DFT results

1. TiHfCs₂Br₆ in P3̄m1, trigonal: PBEsol (remark: doubtful: the cell and its end members may not have kept one structure) mixing energy relative to CsTiBr₃ and CsHfBr₃ in the P63/mmc structure -11.29 meV atom⁻¹